{"formula": "zinc-blende BP", "xc": "LDA", "K0 [GPa]": 175, "lab value": "bulk modulus 172 GPa"}